When an O vacancy near the interface of SiO2 on Si0.75Ge0.25(001) strained to Si (0.3 Å into the Si0.75Ge0.25 from interface 1, at a site bonded to 2 Si) is calculated with HISS (remark: one site in one model; shallow levels aren't counted), the thermodynamically stable charge state for all Fermi levels in the Si0.75Ge0.25 gap is 0.00 e.

When a Si dangling bond (backed by two Si and one Ge) with added H near the interface of HfO2/SiO2 on Si0.75Ge0.25(001) strained to Si (0.5 Å into Si0.75Ge0.25 from interface 1 (top (001) face of Si0.75Ge0.25, in contact with SiO2)) is calculated with r²SCAN (remark: one site in one model; shallow levels aren't counted; a lower structure may be missing), the thermodynamically stable charge state for all Fermi levels in the Si0.75Ge0.25 gap is 0.00 e.